Computed values

formula; space group; system; functional; remark; result
HfAu4Cd; C2/m; -; MACE-MPA-0 (machine-learned potential); -; formation energy from the elements -0.37 eV/atom
CaCuAuGeS4; C2; -; PET-OMAD-S+D3(BJ) (machine-learned potential); -; lowest zone-center optical phonon frequency (negative if imaginary) 41.11 cm^-1
MgAg2SiS2Se2; C2; -; MS0; doubtful; harmonic average of the effective mass of holes over crystal directions 1.021 m_e
C6H2B2Cl2Se4; P-1; -3% biaxial strain in the (001) plane; rVV10; doubtful; harmonic average of the effective mass of holes over crystal directions 2.110 m_e